At the HSE06 hybrid DFT level, CaMg3S4 (Pmn21) shows a formation energy of -1.69 eV/atom.
At the r2SCAN meta-GGA level, Re3Co (R-3m) shows a ρ_calc of 18.93 g/cm^3, a cohesive energy of the solid of 6.82 eV/atom and a N(EF) of 0.76 per eV per atom.
At the r2SCAN meta-GGA level, Ti6Ta3Sn4C6 (R-3m) shows a net magnetic moment μ of 0.00 μB per atom.
At the r2SCAN meta-GGA level, LiB6C (Cmce) shows a ρ_calc of 2.54 g/cm^3, an E_compound − E_competing phases of 11 meV atom⁻¹ and a cohesive energy of the solid of 6.06 eV/atom.
At the r2SCAN meta-GGA level, Co14Al (100) (P42/mnm) shows an E_surf of 2.38 J/m².
At the r2SCANh level, In2GaN3 (Cmc21) shows a net magnetic moment μ of 0.00 μB per atom.
According to HSE06 hybrid DFT, AgBi2O4 (P4/ncc) has a calculated minimum vertical gap between the valence and conduction bands of 1.89 eV.
At the r2SCAN, against HSE06's band edges level, the H_i defect in AgCuZnSiTe4 (I-4) shows a position of the defect's donor level below E_CBM of 1.06 eV, an acceptor level position above Ev of 0.53 eV, a depth of the defect's deepest level from the nearer band edge of 0.53 eV and a defect formation energy of interstitial hydrogen in the +1 charge state for EF at the top of the valence band of 1.29 eV.
According to r2SCAN meta-GGA, Al4Si33C36 (P3m1) has a r2SCAN electronic dielectric constant of 6.75.
According to r2SCAN meta-GGA, CaIrGe3 (I4mm) has a bulk modulus B0 of 99 GPa.
According to HSE06 hybrid DFT, LuPaZrO6 (C2/c) has a net magnetic moment μ of 0.00 μB per atom.
At the r2SCAN+rVV10 level, Ga3Sb17 (Cm) shows a formation energy of -0.03 eV/atom.
At the HSE06 hybrid DFT level, Li2CuCl4 (Imma) shows a calculated minimum vertical gap between the valence and conduction bands of 2.00 eV.
According to r2SCAN meta-GGA, Ti12In5C8 (0001) (P-6m2) has a r²SCAN adsorption energy E_ads of molecularly adsorbed H2O of -0.21 eV.
According to r2SCAN meta-GGA, RaNb2O6 (Fd-3m) has a ρ_calc of 6.06 g/cm^3, an E_compound − E_competing phases of 91 meV atom⁻¹ and a cohesive energy of the solid of 6.48 eV/atom.
According to r2SCAN meta-GGA, Zn19Zr19NbN40 (Cm) has a ρ_calc of 6.16 g/cm^3, an E_compound − E_competing phases of 38 meV atom⁻¹, a cohesive energy of the solid of 5.31 eV/atom and a N(EF) of 0.14 per eV per atom.